Computed values

At the r2SCAN+D3(BJ) level, Ca4H6BrCl (space group C2/m) (ε_biax = +0.75% in the (010) plane) shows a static dielectric constant κ of 12.8.
According to DFT (r2SCAN), AgBC4N4 (space group P-43m) (-2% uniaxial strain along [001]) has a static dielectric constant κ of 3.1.
According to DFT (PBEsol), ordered Ba0.2Ca0.8Te (space group C2/m) (ε_biax = -1.5% in the (001) plane) has a static dielectric constant κ of 12.7.
According to r2SCAN+D3(BJ), InNbO4 (space group Pnc2) (ε_biax = +1.2% in the (001) plane) has a static dielectric constant κ of 20.2.
At the DFT (PBEsol) level, Al2Se5 (space group I4/m) shows a static dielectric constant κ of 19.8.
At the DFT (PBEsol) level, KLiPdCl6 (space group P312) (ε_biax = -0.8% in the (11-20) plane) shows a static dielectric constant κ of 6.4.
According to DFT (PBEsol), YAlWO6 (space group P312) has a static dielectric constant κ of 23.8.
At the DFT (r2SCAN) level, Rb2HgGeSe4 (space group I-42m) (-1.5% biaxial strain parallel to (100), zero out-of-plane strain) shows a static dielectric constant κ of 9.5.
According to r2SCAN+D3(BJ), Be2PN3 (space group Cmc21) (pressurized to 10 GPa) has a static dielectric constant κ of 8.2.
According to DFT (r2SCAN), K4SiCN4 (space group C2/m) has a static dielectric constant κ of 7.3.
At the DFT (r2SCAN) level, Li7O2Cl3 (space group I4/mmm) shows a static dielectric constant κ of 16.6.
According to DFT (PBEsol), BaSiF6 (space group Fm-3m) (+4.5% biaxial strain parallel to (001), zero out-of-plane strain) has a static dielectric constant κ of 7.3.